DFT results

LaCuI [P-3m1, trigonal] | r2SCAN+rVV10 | EFG tensor eigenvalue V_zz for La -9.99 ×10²¹ V/m² | lanthanum electric field gradient (EFG) asymmetry parameter 0.00 | magnitude of e²qQ/h at the La site 49.8 MHz | highest NQR transition frequency for La 10.7 MHz | EFG tensor eigenvalue V_zz for Cu 3.84 ×10²¹ V/m² | copper electric field gradient (EFG) asymmetry parameter 0.00
Sc₃Mg₆Ag [P2₁/m, monoclinic] | DFT (r2SCAN) | EFG tensor eigenvalue V_zz for Ag -3.15 ×10²¹ V/m² | silver electric field gradient (EFG) asymmetry parameter 0.50
Rb₂MgPa₂Te₆ [C2/m, monoclinic] | r2SCAN+rVV10 | EFG tensor eigenvalue V_zz for Rb -3.31 ×10²¹ V/m² | rubidium electric field gradient (EFG) asymmetry parameter 0.06 | magnitude of e²qQ/h at the Rb site 10.7 MHz | highest NQR transition frequency for Rb 5.35 MHz | EFG tensor eigenvalue V_zz for Mg -0.102 ×10²¹ V/m² | magnesium electric field gradient (EFG) asymmetry parameter 0.56
Pt5CuZn4 [P4/mmm] | DFT (r2SCAN) | EFG tensor eigenvalue V_zz for Cu -0.37 ×10²¹ V/m² | copper electric field gradient (EFG) asymmetry parameter 0.00 | magnitude of e²qQ/h at the Cu site 1.96 MHz | highest NQR transition frequency for Cu 0.978 MHz
ZnVO₃ [P-1, triclinic] | r2SCAN+U | EFG tensor eigenvalue V_zz for Zn 5.37 ×10²¹ V/m² | zinc electric field gradient (EFG) asymmetry parameter 0.48 | magnitude of e²qQ/h at the Zn site 15.8 MHz | highest NQR transition frequency for Zn 4.56 MHz | EFG tensor eigenvalue V_zz for V 7.42 ×10²¹ V/m² | vanadium electric field gradient (EFG) asymmetry parameter 0.29
Ba₃In₂O₅Te [P4/mmm, tetragonal] | DFT (r2SCAN) | EFG tensor eigenvalue V_zz for In 6.88 ×10²¹ V/m² | indium electric field gradient (EFG) asymmetry parameter 0.00 | magnitude of e²qQ/h at the In site 128 MHz | highest NQR transition frequency for In 21.4 MHz | EFG tensor eigenvalue V_zz for Te 19.0 ×10²¹ V/m² | tellurium electric field gradient (EFG) asymmetry parameter 0.00
ZrNb₂Rh₅ [Pbam, orthorhombic] | DFT (r2SCAN) | EFG tensor eigenvalue V_zz for Zr -3.45 ×10²¹ V/m² | zirconium electric field gradient (EFG) asymmetry parameter 0.83 | magnitude of e²qQ/h at the Zr site 14.7 MHz | highest NQR transition frequency for Zr 3.99 MHz | EFG tensor eigenvalue V_zz for Nb -2.33 ×10²¹ V/m² | niobium electric field gradient (EFG) asymmetry parameter 0.40
Lu₂CH₂ [P-3m1, trigonal] | DFT (r2SCAN) | EFG tensor eigenvalue V_zz for Lu 3.60 ×10²¹ V/m² | lutetium electric field gradient (EFG) asymmetry parameter 0.00 | magnitude of e²qQ/h at the Lu site 304 MHz | highest NQR transition frequency for Lu 65.1 MHz | EFG tensor eigenvalue V_zz for C 0.80 ×10²¹ V/m² | carbon electric field gradient (EFG) asymmetry parameter 0.00
Cu₅ZnIn₂ [P4/mmm, tetragonal] | DFT (r2SCAN) | EFG tensor eigenvalue V_zz for Zn -0.11 ×10²¹ V/m² | zinc electric field gradient (EFG) asymmetry parameter 0.00 | magnitude of e²qQ/h at the Zn site 0.322 MHz | highest NQR transition frequency for Zn 0.097 MHz
MnNi6Ir2 [P-1] | DFT (r2SCAN) | EFG tensor eigenvalue V_zz for Mn -2.26 ×10²¹ V/m² | manganese electric field gradient (EFG) asymmetry parameter 0.20 | magnitude of e²qQ/h at the Mn site 18.0 MHz | highest NQR transition frequency for Mn 5.36 MHz
CaLaFeTiO6 [Pc] | r2SCAN+U | EFG tensor eigenvalue V_zz for Ca -2.06 ×10²¹ V/m² | calcium electric field gradient (EFG) asymmetry parameter 0.25 | magnitude of e²qQ/h at the Ca site 2.03 MHz | highest NQR transition frequency for Ca 0.433 MHz | EFG tensor eigenvalue V_zz for La -10.6 ×10²¹ V/m² | lanthanum electric field gradient (EFG) asymmetry parameter 0.53
K2ZrI4Cl2 [C2/m] | r2SCAN+rVV10 | EFG tensor eigenvalue V_zz for Cl 3.83 ×10²¹ V/m² | chlorine electric field gradient (EFG) asymmetry parameter 0.01 | magnitude of e²qQ/h at the Cl site 7.57 MHz | highest NQR transition frequency for Cl 3.79 MHz
La2MnO6 [C2/c] | r2SCAN+U | EFG tensor eigenvalue V_zz for La -7.45 ×10²¹ V/m² | lanthanum electric field gradient (EFG) asymmetry parameter 0.61 | magnitude of e²qQ/h at the La site 37.1 MHz | highest NQR transition frequency for La 7.64 MHz | EFG tensor eigenvalue V_zz for Mn 7.91 ×10²¹ V/m² | manganese electric field gradient (EFG) asymmetry parameter 0.12
RhCu₂Sn₄ [R-3m, rhombohedral] | DFT (r2SCAN) | EFG tensor eigenvalue V_zz for Rh -4.20 ×10²¹ V/m² | rhodium electric field gradient (EFG) asymmetry parameter 0.00 | EFG tensor eigenvalue V_zz for Cu -2.79 ×10²¹ V/m² | copper electric field gradient (EFG) asymmetry parameter 0.00 | magnitude of e²qQ/h at the Cu site 14.8 MHz | highest NQR transition frequency for Cu 7.42 MHz
MnGeS₃ [P2₁/c, monoclinic] | r2SCAN+rVV10 | EFG tensor eigenvalue V_zz for Mn -3.62 ×10²¹ V/m² | manganese electric field gradient (EFG) asymmetry parameter 0.61 | magnitude of e²qQ/h at the Mn site 28.9 MHz | highest NQR transition frequency for Mn 8.16 MHz | EFG tensor eigenvalue V_zz for Ge -2.45 ×10²¹ V/m² | germanium electric field gradient (EFG) asymmetry parameter 0.97
Y₃PoI₇ [P3m1, trigonal] | r2SCAN+rVV10 | EFG tensor eigenvalue V_zz for Y 0.66 ×10²¹ V/m² | yttrium electric field gradient (EFG) asymmetry parameter 0.15 | EFG tensor eigenvalue V_zz for Po 10.7 ×10²¹ V/m² | polonium electric field gradient (EFG) asymmetry parameter 0.00
LuPdIn [P-62m] | DFT (r2SCAN) | EFG tensor eigenvalue V_zz for Lu 7.47 ×10²¹ V/m² | lutetium electric field gradient (EFG) asymmetry parameter 0.10 | magnitude of e²qQ/h at the Lu site 630 MHz | highest NQR transition frequency for Lu 135 MHz | EFG tensor eigenvalue V_zz for In -6.76 ×10²¹ V/m² | indium electric field gradient (EFG) asymmetry parameter 0.98
titanite-type CaAlSiO₄F | DFT (r2SCAN) | EFG tensor eigenvalue V_zz for Ca 5.39 ×10²¹ V/m² | calcium electric field gradient (EFG) asymmetry parameter 0.08 | magnitude of e²qQ/h at the Ca site 5.32 MHz | highest NQR transition frequency for Ca 1.14 MHz | EFG tensor eigenvalue V_zz for Al 2.26 ×10²¹ V/m² | aluminum electric field gradient (EFG) asymmetry parameter 0.45
Ba₃Ac₂UAs₆ [C2/m, monoclinic] | r2SCAN+rVV10 | EFG tensor eigenvalue V_zz for Ac 9.16 ×10²¹ V/m² | actinium electric field gradient (EFG) asymmetry parameter 0.04
MgVCu₄Al₂ [P4/mmm, tetragonal] | DFT (r2SCAN) | EFG tensor eigenvalue V_zz for Mg 0.35 ×10²¹ V/m² | magnesium electric field gradient (EFG) asymmetry parameter 0.27 | magnitude of e²qQ/h at the Mg site 1.67 MHz | highest NQR transition frequency for Mg 0.493 MHz | EFG tensor eigenvalue V_zz for V 0.85 ×10²¹ V/m² | vanadium electric field gradient (EFG) asymmetry parameter 0.64
CuScTe2 [R3m] | r2SCAN+rVV10 | EFG tensor eigenvalue V_zz for Cu 0.41 ×10²¹ V/m² | copper electric field gradient (EFG) asymmetry parameter 0.00 | magnitude of e²qQ/h at the Cu site 2.16 MHz | highest NQR transition frequency for Cu 1.08 MHz | EFG tensor eigenvalue V_zz for Sc -1.58 ×10²¹ V/m² | scandium electric field gradient (EFG) asymmetry parameter 0.00
yttrium phosphate (YPO₄) [P2₁/c, monoclinic] | DFT (r2SCAN) | EFG tensor eigenvalue V_zz for Y 6.27 ×10²¹ V/m² | yttrium electric field gradient (EFG) asymmetry parameter 0.41 | EFG tensor eigenvalue V_zz for P -1.06 ×10²¹ V/m² | phosphorus electric field gradient (EFG) asymmetry parameter 0.48
CaPt₂ZnGa [I-4m2, tetragonal] | DFT (r2SCAN) | EFG tensor eigenvalue V_zz for Ca 3.25 ×10²¹ V/m² | calcium electric field gradient (EFG) asymmetry parameter 0.00 | magnitude of e²qQ/h at the Ca site 3.21 MHz | highest NQR transition frequency for Ca 0.688 MHz | EFG tensor eigenvalue V_zz for Zn 0.40 ×10²¹ V/m² | zinc electric field gradient (EFG) asymmetry parameter 0.00
platinum dioxide (PtO₂) [R-3m, rhombohedral] | r2SCAN+rVV10 | EFG tensor eigenvalue V_zz for O -8.20 ×10²¹ V/m² | oxygen electric field gradient (EFG) asymmetry parameter 0.00 | magnitude of e²qQ/h at the O site 5.07 MHz | highest NQR transition frequency for O 1.52 MHz
Nb₃GaCN [P-3m1, trigonal] | DFT (r2SCAN) | EFG tensor eigenvalue V_zz for Ga -14.2 ×10²¹ V/m² | gallium electric field gradient (EFG) asymmetry parameter 0.00 | magnitude of e²qQ/h at the Ga site 58.8 MHz | highest NQR transition frequency for Ga 29.4 MHz | EFG tensor eigenvalue V_zz for C -0.18 ×10²¹ V/m² | carbon electric field gradient (EFG) asymmetry parameter 0.00
orthorhombic Cu₈GeS₆ | DFT (r2SCAN) | EFG tensor eigenvalue V_zz for Ge 2.89 ×10²¹ V/m² | germanium electric field gradient (EFG) asymmetry parameter 0.37 | magnitude of e²qQ/h at the Ge site 13.7 MHz | highest NQR transition frequency for Ge 2.26 MHz
Sc₃Pd₁₂Al [P4/mmm, tetragonal] | DFT (r2SCAN) | EFG tensor eigenvalue V_zz for Al -0.35 ×10²¹ V/m² | aluminum electric field gradient (EFG) asymmetry parameter 0.00 | magnitude of e²qQ/h at the Al site 1.24 MHz | highest NQR transition frequency for Al 0.373 MHz
Mn₂Pd₆Sn [P-1, triclinic] | DFT (r2SCAN) | EFG tensor eigenvalue V_zz for Mn 1.69 ×10²¹ V/m² | manganese electric field gradient (EFG) asymmetry parameter 0.78 | magnitude of e²qQ/h at the Mn site 13.5 MHz | highest NQR transition frequency for Mn 3.71 MHz | EFG tensor eigenvalue V_zz for Sn -3.94 ×10²¹ V/m² | tin electric field gradient (EFG) asymmetry parameter 0.54
Mn₃Pt₄Ga [I4/mmm, tetragonal] | DFT (r2SCAN) | EFG tensor eigenvalue V_zz for Ga 0.72 ×10²¹ V/m² | gallium electric field gradient (EFG) asymmetry parameter 0.17 | magnitude of e²qQ/h at the Ga site 2.98 MHz | highest NQR transition frequency for Ga 1.50 MHz
EuDyCuS₃ [Pnma, orthorhombic] | DFT (r2SCAN) | EFG tensor eigenvalue V_zz for Eu -3.47 ×10²¹ V/m² | europium electric field gradient (EFG) asymmetry parameter 0.72 | magnitude of e²qQ/h at the Eu site 75.8 MHz | highest NQR transition frequency for Eu 21.0 MHz | EFG tensor eigenvalue V_zz for Cu -1.14 ×10²¹ V/m² | copper electric field gradient (EFG) asymmetry parameter 0.45
Ti4SnC2 [R-3m] | DFT (r2SCAN) | EFG tensor eigenvalue V_zz for Sn -30.2 ×10²¹ V/m² | tin electric field gradient (EFG) asymmetry parameter 0.00 | EFG tensor eigenvalue V_zz for C 0.18 ×10²¹ V/m² | carbon electric field gradient (EFG) asymmetry parameter 0.00
SrCu2GaS4 [I-42m] | DFT (r2SCAN) | EFG tensor eigenvalue V_zz for S -9.82 ×10²¹ V/m² | sulfur electric field gradient (EFG) asymmetry parameter 0.01 | magnitude of e²qQ/h at the S site 16.5 MHz | highest NQR transition frequency for S 8.24 MHz